- PaSnN (space group P4/nmm, #129): DFT (r2SCAN) mean interband ε2 from 800 to 2500 nm 23
- CaMgNiGe2 (space group I-4m2, #119): DFT (r2SCAN) mean interband ε2 from 800 to 2500 nm 21